Task: estimate the PET-MAD-S 1.6 (machine-learned potential) result for RuZr3 [Pm-3n, No. 223] (remark: doubtful: the cell is unstable against strain in DFT).
Answer: elastic stiffness constant C11 145.3 GPa, elastic stiffness constant C12 97.48 GPa and elastic stiffness constant C44 -32.16 GPa

Task: estimate the SevenNet-l3i5 (machine-learned potential) result for Sn6Mn [Cmcm, No. 63] (at 3 GPa).
Answer: cell volume per atom 23.8 Å³ per atom

Q: What does r²SCAN+rVV10 give for Sn4Hg4Te3Se5 [Cmm2]?
A: The theoretical E_gap is 0.00 eV.

Q: What does DFT-r2SCAN give for AlCuAg2Sc4 [R-3m, No. 166]?
A: The density of states within about 0.2 eV of the Fermi energy is 0.730 states/eV per atom, the Voigt–Reuss–Hill shear modulus is 36.69 GPa, the VRH Young's modulus is 96.71 GPa, the elastic stiffness constant C11 is 147.0 GPa, the elastic stiffness constant C12 is 70.27 GPa and the elastic stiffness constant C13 is 49.09 GPa.